Within ωB97X-D3(BJ), gaseous SiBr(NMe2)2 (name: bromobis(dimethylamido)silicon) is found to have a net atomic charge of silicon in the Hirshfeld scheme of 0.29 e, a net atomic charge of bromine in the Hirshfeld scheme of -0.16 e, a least positive Hirshfeld partial charge on a dimethylamido (NMe2) ligand of -0.07 e, a most positive Hirshfeld fragment charge of a dimethylamido (NMe2) ligand of -0.06 e, a Hirshfeld spin density on Si of 0.63 and a Hirshfeld spin density on Br of 0.13.